Task: estimate the r2SCAN+D3(BJ) result for HfCl4 (space group P2/c).
Answer: mean nearest-neighbour (NN) distance of hafnium for a coordination number of 6 2.468 Å

Q: What does GGA-PBE give for HfZrO₄ (space group Pmma, #51) (superlattice, 2/2 stacking)?
A: The mean nearest-neighbour (NN) distance of hafnium for a coordination number of 6 is 2.091 Å.

Q: What does GGA-PBEsol give for KLaHfTiO₆ (space group Pmm2, #25) (superlattice, 2/2 stacking)?
A: The mean nearest-neighbour (NN) distance of hafnium for a coordination number of 6 is 2.045 Å.

Task: estimate the r²SCAN result for HfVO₄ (space group Cmmm, #65) (superlattice, 1/1 stacking).
Answer: mean nearest-neighbour (NN) distance of hafnium for a coordination number of 6 2.064 Å

Q: What does GGA-PBEsol give for HfZrTi₂O₈ (space group P2₁, #4) (superlattice, 2/2 stacking)?
A: The mean nearest-neighbour (NN) distance of hafnium for a coordination number of 6 is 2.070 Å and the mean nearest-neighbour (NN) distance of zirconium for a coordination number of 6 is 2.092 Å.

Task: estimate the PBE+D3(BJ) result for HfZrSe₂Te₂ (space group Cm, #8) (superlattice, 1/1 stacking).
Answer: mean nearest-neighbour (NN) distance of hafnium for a coordination number of 6 2.772 Å and mean nearest-neighbour (NN) distance of zirconium for a coordination number of 6 2.788 Å